At the r²SCAN+rVV10 level, the reaction 2 PC6H6O3* → PC6H6O2* + PC6H5O3* + HO* at a full inhibitor layer of phenylphosphonic acid (bound by PhPO3H2 → PC6H6O3* + ½ H2; 4.7 per nm²) on clean (111) facet of Cu (lateral cell area: 1.48 nm²) shows a d_TS(P–O) of the bond cleaved in the reaction of 2.03 Å, a lower bound on the imaginary frequency of the transition state of 147 1/cm and a zero-point energy change from the reactant state to the transition state of -0.06 eV.
At the r²SCAN+rVV10 level, the reaction C4H10O3P* → C4H10O2P* + O* at a full inhibitor layer of butylphosphonic acid (bound by BuPO3H2 → PC4H10O3* + ½ H2; 5.4 per nm²) on bare Co(0001) (1.47 nm² cell) shows a d_TS(P–O) of the bond cleaved in the reaction of 1.95 Å, a lower bound on the imaginary frequency of the transition state of 244 1/cm and a zero-point energy change from the reactant state to the transition state of -0.06 eV.